At the DFT-LDA level, MoWGe2Si2 (space group Amm2) (1 + 1 superlattice) shows a density of states within about 0.4 eV of the Fermi level of 0.195 states/eV per atom.
At the DFT-LDA level, a 2D sheet of TaSSe (two monolayers in the same orientation, selenium above tantalum) shows a density of states within about 0.2 eV of the Fermi level of 0.779 states/eV per atom.